Simulation summary

formula	space group	theory	remark	energy of mixing from Ni3PtN and Cr3PtN in the Pm-3m structure [meV/atom]
Pt2NiCr5N2	I4/mmm, #139	PET-OMat-S (machine-learned potential)	doubtful: the cell and its end members may not have kept one structure	18.48